Q: What does rev-vdW-DF2 give for the band of the Si-O stretch of OH bonded to Si (mixed with the motion of the slab's own bonds; one mode per cell) at the reacting site after the step O-HfCl3* + H2S → O-HfCl2(SH)* + HCl (earlier: HfCl4 binds at O-H and loses Cl as HCl) on α-cristobalite SiO2(101) with 4.9 single silanols per nm² (1.6 nm² cell) (remark: the product may have lower forms)?
A: The average bond length for the stretching mode is 1.628 Å.